When a free-standing (001) film of 6 cation layers cut from brookite (Pbca) TiO2 (indexed on a 9.2 × 5.4 × 5.1 Å cell, with 5 HF taken up on each face per 50 Å² cell) is calculated with r²SCAN on r²SCAN+rVV10 geometries (remark: not checked against measurements), the surface energy (mean of both faces, relative to the crystal and free HF at 0 K) is -1.16 J/m2 and the energy change from the bare film (per HF taken up, negative if favorable) is -1.436 eV.

When the reaction [C6H6N]* + MoO2Cl2 → Cl* + [C6H6N]MoO2Cl at a full inhibitor layer of aniline (bound by aniline → C6H6N* + ½ H2; 4.5 per nm²) on pristine (100) surface of TiN (A = 1.78 nm² per cell) is calculated with r²SCAN+rVV10 (remark: not checked against measurements; in the adsorbed product the ligand only bridges to the surface), the reaction energy (from the separated reactants to the adsorbed products) is -1.74 eV.

We ran DFT (r2SCAN) on Pd_i in bixbyite In2O3 and found that its distance from the Pd atom to its nearest neighbour, O (charge +4) is 2.05 Å, its distance from the Pd atom to its nearest neighbour, O (charge +3) is 2.06 Å, its distance from the Pd atom to its nearest neighbour, O (charge +2) is 2.22 Å, its distance from the Pd atom to its nearest neighbour, O (charge +1) is 2.22 Å and its distance from the Pd atom to its nearest neighbour, O (charge 0) is 2.04 Å.

When an ordered monolayer of the phosphonic acid C6H6F9O3P (R-PO(OH)2 → RPO3H* + ½ H2, R = 1H,1H,2H,2H-perfluorohexyl) on bare Mo(110) is calculated with rev-vdW-DF2 (remark: this kind of calculation missed its lab check), the packing density with the lowest energy per molecule (out of 2.38, 2.86 and 3.58) is 2.38 molecules/nm².

When decomposition of adsorbed SiCl(CH3)2 to adsorbed SiClCH3 and adsorbed CH3 on the Ni(111) surface is calculated with r²SCAN+rVV10//rev-vdW-DF2 (remark: not checked against measurements), the reaction energy (each species adsorbed separately) is -0.09 eV.

We ran RPBE at r²SCAN's lattice on C_Si–C_i in 4H-SiC (polytype 4H, total charge Q = +1, local symmetry Cs) and found that its bond length C-C (the shortest at the defect) is 1.407 Å.

We ran ωB97M-V//ωB97X-D3(BJ) on the gas-phase dissociative ionization e⁻ + GaCl2(Me-amd) → GaCl2⁺ + Me-amd + 2 e⁻ (Me-amd: N,N'-dimethylacetamidinato) (remark: not checked against measurements) and found that its thermochemical threshold energy at 0 K is 12.23 eV.

We ran transition-state theory with Eckart tunneling on ωB97M-V//ωB97X-D3(BJ) on gas-phase ligand exchange between SiH(CH3)3 and Al(CH3)3 to form Si(CH3)4 and AlH(CH3)2 (remark: not checked against measurements) and found that its log10 of the rate constant in cm³ molecule⁻¹ s⁻¹ (100 °C, high-pressure limit) is -28.8, its log10 of the rate constant in cm³ molecule⁻¹ s⁻¹ (200 °C, high-pressure limit) is -25.9, its log10 of the rate constant in cm³ molecule⁻¹ s⁻¹ (300 °C, high-pressure limit) is -24.0 and its log10 of the rate constant in cm³ molecule⁻¹ s⁻¹ (400 °C, high-pressure limit) is -22.6.

We ran RPBE//rev-vdW-DF2 on the reaction Al(CH3CH(CH2)CH3)3* → Al(CH3CH(CH2)CH3)2* + CH3CH(CH2)CH3* on Al/Ni-terminated NiAl(110) precovered with 12.2 Al per nm² (in-plane cell area 1.64 nm²) (remark: the reactant is unbound in this method, so this means little) and found that its activation barrier from the adsorbed reactant is 0.04 eV.

We ran scalar-relativistic r²SCAN on an isolated neutral In–Pt atom pair (lowest electronic state found, head-on collision, vs. center-of-mass energy) (remark: not checked against measurements) and found that its distance of closest approach (at 1000 eV) is 0.753 Å and its distance of closest approach (at 3000 eV) is 0.555 Å.

We ran ωB97M-V/SMD//B3LYP-D4 with 12 explicit outer waters and a learned potential's vibrations on the aqueous conversion of [Hg(C2H7NO)(H2O)3]²⁺ (square pyramidal, singlet, ligand bound by 1 alcohol OH and 1 amine N, protonated at coordinated alcohol O) to [Hg(C2H7NO)(H2O)4]²⁺ (square pyramidal, singlet, ligand bound by 1 amine N, protonated at alcohol O) (balanced by liquid water; ligand, in any protonation state: ethanolamine) (remark: not checked against measurements; unsure by about 10 kJ/mol) and found that its standard Gibbs energy change at 25 °C is 22.0 kJ/mol.

When a surface Cu atom (bonded to 9 Cu, and to Br and Hf of the adsorbate; 0.1 Å above the adsorbate-free surface's top heavy atom; one of 2 alike) beside intact adsorbed HfBr4 on Cu(111) (clean surface) (adsorbed at an areal density of 1.14/nm²) is calculated with PBEsol ΔSCF on r²SCAN+rVV10 geometries (remark: its lab check passed, but had no case like this), the core-level Cu 2p3/2 binding energy (from the Fermi level, calibrated to one measured line) is 932.62 eV and the core-level Cu 2p3/2 binding-energy shift (relative to the substrate's own line) is -0.19 eV.